Formula; Space group; System; Functional; Remark; Result
ZrPI; P3m1, No. 156; 2D slab, 4 ML; PBE+D3(BJ); -; cleavage energy 0.67 J m⁻²
AlInO3; R32, No. 155; nitrogen substitutional on oxygen (4-fold site), doped with 16.7% nitrogen; DFT-r2SCAN; -; "total magnetization of the cell 1 μB; maximum local spin moment 0.551 μB"
Sn2Ni3Sb2; C2/m, No. 12; (001)-oriented surface, slab thickness = 5.1 Å; DFT-PBEsol; -; specific surface energy 0.81 J m⁻²
BaSr3Si8; R32; -; PBE+D3; doubtful: it includes the strain energy of another functional's geometry; formation energy -0.36 eV/atom